Simulation summary

Crystal, Space group, Case, Theory, Remark, Result
gas-phase ion-pair formation e⁻ + Mo(NtBu)2(NMe2) → Mo(NtBu)2⁻ + NMe2⁺ (rearranged) + e⁻, -, -, ωB97M-V//ωB97X-D3(BJ), not checked against measurements, thermochemical threshold energy at 0 K 7.97 eV
reaction SiHCl3* → SiHCl2* + Cl* on Si-terminated PtSi(011) (axes b < a < c) precovered with 6.3 Cl per nm², -, 1.58 nm² cell, r²SCAN+rVV10//rev-vdW-DF2, "the same calculation in rev-vdW-DF2 missed its lab check on clean surfaces' barriers; the barrier may be too high, as the path starts above the reactants' lowest state; the surface itself rearranges; the clean surface's value is doubtful; it binds differently on the clean surface", "energy of the transition state less that on the clean surface, both relative to the gas 2.05 eV"
amorphous In-Ga-Zn oxide (In:Ga:Zn = 2:1:3), -, "O atom (of a hydroxyl; neighbours Zn at 2.06 Å (which has 4 O), In at 2.17 Å (5 O), In at 2.50 Å (6 O); H at 0.985 Å; 0.98 Å from the defect) at two interstitial H from a split H2 (charge 0; as one H on metal and a hydroxyl; the metals nearest to either H are Zn at 1.7 Å, Zn at 1.8 Å, Zn at 2.2 Å, In at 2.6 Å and In at 2.8 Å)", LAK on r²SCAN geometries, such values missed their lab check; a learned potential made the glass, quadrupole coupling C_Q of ¹⁷O -5.06 MHz; field-gradient asymmetry η 0.37
rutile TiO2, P42/mnm, "Ta on Ti's site, net spin 0 μB at charge +1 and 1 μB at charge 0", HSE06 hybrid DFT, depends on the cell's size; the host also self-traps holes; such values missed their lab check, emission width at 0 K (hole capture at charge 0) 0.55 eV